First-principles data

MS1 gives Pb2OFI (Cmme) a formation energy of -1.4 eV/atom.
r2SCAN predicts that HfZr<sub>2</sub>S<sub>5</sub>Se (P3m1) (remark: doubtful: it includes the strain energy of another functional's geometry) has a formation energy of -1.8 eV/atom.
PBEsol gives YNi<sub>4</sub>Al (Cmmm) a formation energy of -0.5 eV/atom.
r²SCAN+D3(BJ) gives Ag<sub>2</sub>BiGaTe<sub>4</sub> (I-4) (remark: doubtful: it includes the strain energy of another functional's geometry) a formation energy of -0.2 eV/atom.
r2SCAN predicts that Cu<sub>2</sub>Ga<sub>4</sub>As<sub>2</sub>SeS<sub>3</sub> (C2) has a formation energy of -0.6 eV/atom.
PBEsol predicts that HfZr<sub>2</sub>Pt<sub>3</sub>In<sub>3</sub> (Amm2) has a formation energy of -0.8 eV/atom.
MACE-MPA-0 (machine-learned potential) predicts that Ag<sub>3</sub>CoAl<sub>4</sub> (P4/mmm) has a formation energy of -0.2 eV/atom.
PBEsol+D3(BJ) predicts that Mg<sub>3</sub>PI<sub>3</sub> (Pm) (remark: doubtful: it includes the strain energy of another functional's geometry) has a formation energy of -1.0 eV/atom.
LDA predicts that YNbO<sub>4</sub> (P2/c) has a formation energy of -3.6 eV/atom.
PBEsol gives In<sub>2</sub>GaAlP<sub>3</sub>Bi (Cm) a formation energy of -0.2 eV/atom.
PET-OMAD-S+D3(BJ) (machine-learned potential) predicts that Cs<sub>2</sub>SrZn<sub>2</sub>Se<sub>4</sub> (C2/m) has a formation energy of -1.2 eV/atom.
PBEsol gives Ba<sub>2</sub>SrCa (P4mm) a formation energy of 0.0 eV/atom.